DFT results

formula	symmetry	case	method	remark	substitution energy [eV]
Li2TlBiCl6 (lithium thallium bismuth chloride)	No. 148	Zn atom occupying a Li lattice site (Zn_Li), 1 of 6 replaced	hybrid DFT (HSE06)	doubtful: it includes the strain energy of another functional's geometry	2.88
W-Pt-In compound WPt6In	No. 123	Cd atom occupying an In lattice site (Cd_In), 1 of 4 replaced	DFT (r2SCAN)	-	0.14